DFT results

compound, system, method, remark, core-level C 1s binding-energy shift (relative to C bonded to 3 H and C in gaseous Hf(NEtMe)4) [eV]
α-cristobalite SiO2(101) with 4.9 NH2 per nm², "C atom (in C9H24HfN3; bonded to 3 H and C; one of 3 alike) of the adsorbed product of the step N-H* + Hf(NEtMe)4 → N-Hf(NEtMe)3* + HNEtMe, coverage 0.61 per nm²", HSE06 ΔSCF on r²SCAN+rVV10 geometries, "not checked against measurements; one of several forms of this termination; the surface is metastable, as it has a lower form; the product may have lower forms", -1.12